DFT results

Formula	Symmetry	Method	Result
IrCuZn3	C2/m	DFT (r2SCAN)	5d orbital population per Ir atom (occupied states) 8.6; centroid of the occupied Ir 5d PDOS (EF = 0) -2.80 eV; 3d orbital population per Cu atom (occupied states) 9.8; centroid of the occupied Cu 3d PDOS (EF = 0) -3.39 eV; 3d orbital population per Zn atom (occupied states) 10; centroid of the occupied Zn 3d PDOS (EF = 0) -7.67 eV
BaNp3O12Tl2	#12	r²SCAN+U	6d orbital population per Np atom (occupied states) 1.7; band center ε_6d − E_VBM of occupied Np states -3.59 eV; 5f orbital population per Np atom (occupied states) 3.5; band center ε_5f − E_VBM of occupied Np states -2.15 eV; 2p orbital population per O atom (occupied states) 4.5; band center ε_2p − E_VBM of occupied O states -2.46 eV
F6MgNa4	#167	DFT (r2SCAN)	2p orbital population per F atom (occupied states) 5.8; band center ε_2p − E_VBM of occupied F states -0.96 eV
Eu2FeO6V	#14	r²SCAN+U	5d orbital population per Eu atom (occupied states) 1.0; centroid of the occupied Eu 5d PDOS (EF = 0) -4.70 eV; 4f orbital population per Eu atom (occupied states) 6.5; centroid of the occupied Eu 4f PDOS (EF = 0) -0.75 eV; 3d orbital population per Fe atom (occupied states) 5.7; centroid of the occupied Fe 3d PDOS (EF = 0) -7.06 eV